Within rSCAN, Al₂BaNb₂O₁₂Sr₃ (I4mm) (remark: doubtful: it includes the strain energy of another functional's geometry) is found to have a ΔE_mix vs. P4/mmm Sr₂AlNbO₆ and P4/mmm Ba₂AlNbO₆ of 2.764 meV/atom.